At the PBE level, titanium nitride in Fm3̄m (same cell size and shape as ZrN) (remark: without LO-TO splitting) shows a highest zone-center phonon frequency of 242 cm-1.
According to GW (G0W0@PBE), strontium zirconium hafnium oxide (Sr₂ZrHfO₆) in Fm3̄m has a theoretical smallest direct gap of 5.069 eV.
According to MACE-MPA-0 (machine-learned potential), bismuth manganese vanadium oxide (BiMn₂VO₇) in Cm has a shear modulus (Hill average) of 30.01 GPa and a Young's modulus (Hill average) of 81.26 GPa.
At the PET-OMat-S (machine-learned potential) level, scandium indium nitride (ScInN₂) in P6̄m2 (remark: without LO-TO splitting) shows a highest zone-center phonon frequency of 529 cm-1.
At the PBEsol level, Hf3Nb5N8 in Fmm2 (-1.5% biaxial strain in the (001) plane) (remark: doubtful: the average over energy may be far from the value at the Fermi level itself, and can even change the other way) shows a density of states within about 0.4 eV of the Fermi level of 0.328 states/eV per atom.
At the PBE level, Na₄Sb₃Br₃ in Cm shows a formation energy of -0.86 eV/atom.
At the PBEsol level, Ti₂CN in P4/mmm shows a formation energy of -1.46 eV/atom.
According to r2SCAN, scandium tantalate in P4̄m2 (remark: doubtful) has a mean electron effective mass of 0.72 m_e.
In the lab, YNbO4 (C2/c) shows an optical gap of 4.3 eV (luminescence excitation spectrum). At the GW (G0W0@PBE) level, yttrium niobate in P2/c shows a theoretical smallest direct gap of 5.440 eV.
According to MACE-MPA-0 (machine-learned potential), Nb3AlC2 in P63/mmc has a volume of 13.7 Å³/atom.
According to HSE06, tungsten titanium vanadium oxide (W₂TiVO₈) in Immm (+2.4% (001) biaxial strain, out-of-plane dimension fixed) (remark: not the ground state) has a net magnetic moment of 0.25 μB/atom.
At the PBEsol level, TaO2 in Fm-3m (at 6 GPa) shows a density of states within about 0.2 eV of the Fermi level of 1.329 states/eV per atom and a mean Fermi velocity of 1.955 10⁵ m/s.
At the LDA level, ZB gallium arsenide (+1.5% (110) biaxial strain, out-of-plane dimension fixed) shows an energy relative to the unstrained cell of 5.416 meV/atom and a mean in-plane stress, positive in tension of 2.530 GPa.
At the r2SCAN level, TlCoAsO4 in C2/c shows a net magnetic moment of 0.00 μB/atom.
At the SevenNet-l3i5 (machine-learned potential) level, the Au-Hg-Sn compound Au₆HgSn in R3̄m (remark: without LO-TO splitting) shows a highest zone-center phonon frequency of 111 cm-1.
According to PET-OMat-S (machine-learned potential), Ge2SSe in R-3m has an elastic constant C44 of 50.76 GPa, a Poisson's ratio (Hill average) of 0.254, a longitudinal speed of sound in a polycrystal of 4.548 km/s, a transverse speed of sound in a polycrystal of 2.613 km/s and an elastic Debye temperature of 311.1 K.